Task: estimate the r2SCAN meta-GGA result for the a-Nb0.7Al0.3O2.2–GaP interface (remark: a learned potential made the glass; this method failed its lab check).
Answer: gate insulator density ρ_ins 3.624 g/cc and high-frequency dielectric constant of the insulator 3.648

Task: estimate the r2SCAN meta-GGA result for the Mössbauer hyperfine parameters of 197Au in BaAgAu2Zn [I-4m2].
Answer: nuclear quadrupole splitting of Au -1.98 mm/s, electric field gradient V_zz at Au -18.5 ×10²¹ V/m² and η_Q(Au) 0.23